Computed values

We ran MACE-MPA-0 (machine-learned potential) on Fe3CoPtNi3 (No. 69) and found that its Voigt–Reuss–Hill shear modulus is 85.10 GPa, its Young's modulus (Voigt–Reuss–Hill average) is 223.0 GPa and its Poisson's ratio (Voigt–Reuss–Hill average) is 0.310.
We ran DFT (r2SCAN) on ordered Al0.5In0.5O (No. 107) and found that its Voigt–Reuss–Hill shear modulus is 43.05 GPa, its Young's modulus (Voigt–Reuss–Hill average) is 115.0 GPa, its enthalpy of mixing ΔH_mix from the I4/mmm end members InO and AlO is -37.52 meV/atom and its Poisson's ratio (Voigt–Reuss–Hill average) is 0.335.
We ran MACE-MPA-0 (machine-learned potential) on Fe2Al (No. 164) and found that its Voigt–Reuss–Hill shear modulus is 75.66 GPa, its Young's modulus (Voigt–Reuss–Hill average) is 198.8 GPa, its elastic constant C11 is 301.4 GPa, its elastic constant C12 is 135.6 GPa, its elastic constant C13 is 100.1 GPa and its elastic constant C33 is 328.7 GPa.
We ran SevenNet-0 (machine-learned potential) on MgCdCuZn3O6 (P3) and found that its Voigt–Reuss–Hill shear modulus is 28.20 GPa, its Young's modulus (Voigt–Reuss–Hill average) is 78.58 GPa, its maximum zone-centre phonon frequency ω_max of the modelled cell is 498.2 cm⁻¹, its enthalpy of mixing ΔH_mix from the P31m end members MgCd2Zn3O6 and MgCu2Zn3O6 is 0.556 meV/atom, its Poisson's ratio (Voigt–Reuss–Hill average) is 0.393 and its aggregate compressional wave velocity VP is 5.532 km s⁻¹.